BeAlGaO₄ (P2₁/m, monoclinic) | PBE | average distance d_avg from Ga to the 4 nearest atoms 1.855 Å | average distance d_avg from Al to the 4 nearest atoms 1.784 Å
InScGaAlO₆ (Cm, monoclinic) | PBE | average distance d_avg from Ga to the 4 nearest atoms 1.866 Å | average distance d_avg from Sc to the 4 nearest atoms 2.108 Å
In2AlGaSb4 (Pm) | PBEsol | average distance d_avg from Ga to the 4 nearest atoms 2.674 Å | average distance d_avg from Al to the 4 nearest atoms 2.687 Å
In₄GaAlN₆ (Cm, monoclinic) | r2SCAN | average distance d_avg from Ga to the 4 nearest atoms 1.956 Å | average distance d_avg from In to the 4 nearest atoms 2.166 Å
ordered In₀.₅Al₀.₅GaO₃ (Cm, monoclinic) | PBE | average distance d_avg from Ga to the 4 nearest atoms 1.876 Å | average distance d_avg from Al to the 4 nearest atoms 1.945 Å
In₂AlGa₃N₆ (P1, triclinic) | PBEsol | average distance d_avg from Ga to the 4 nearest atoms 1.951 Å
In2Al3GaN6 (Cm) | PBE | average distance d_avg from Ga to the 4 nearest atoms 1.993 Å | average distance d_avg from Al to the 4 nearest atoms 1.935 Å
ordered Al₁.₅Ga₀.₅SbBi (C2, monoclinic) | PBE | average distance d_avg from Ga to the 4 nearest atoms 2.743 Å | average distance d_avg from Al to the 4 nearest atoms 2.742 Å
monoclinic AlGaO3 (C2/m) | PBEsol | average distance d_avg from Ga to the 4 nearest atoms 1.967 Å | average distance d_avg from Al to the 4 nearest atoms 1.777 Å
ordered Al₀.₅Ga₀.₅VSe₄ (C2, monoclinic) | PBEsol | average distance d_avg from Ga to the 4 nearest atoms 2.425 Å | average distance d_avg from Al to the 4 nearest atoms 2.407 Å
ordered In₀.₅Ga₁.₅O₃ (Cm, monoclinic) | PBEsol | average distance d_avg from Ga to the 4 nearest atoms 1.901 Å
ordered GaP₀.₅As₀.₅ (Cm, monoclinic) | PBEsol | average distance d_avg from Ga to the 4 nearest atoms 2.402 Å